compound, theory, remark, result
P42/m La2Pd2O5(110)/P42/mnm SnO2(101) heterojunction, r2SCAN+rVV10 with HSE06 band edges, -, valence-band edge of La2Pd2O5 above that of SnO2 1.70 eV; conduction-band edge of La2Pd2O5 above that of SnO2 1.70 eV
Pnma GdGaO3(001) on Fm-3m PoO2(110), r2SCAN+rVV10 with HSE06 band edges, 4f levels left out, valence-band edge of GdGaO3 above that of PoO2 -0.402 eV; conduction-band edge of GdGaO3 above that of PoO2 3.25 eV
"I4/mmm Ba4As2O(001)/Fm-3m CaS(100) heterojunction, coincidence cell 2", r2SCAN+rVV10 with HSE06 band edges, -, valence-band edge of Ba4As2O above that of CaS 1.54 eV; conduction-band edge of Ba4As2O above that of CaS -0.719 eV
"Fm-3m CaO(100)/Fd-3m Si(111) heterojunction, coincidence cell 3", r2SCAN+rVV10 with HSE06 band edges, -, valence-band edge of CaO above that of Si -3.71 eV; conduction-band edge of CaO above that of Si 0.486 eV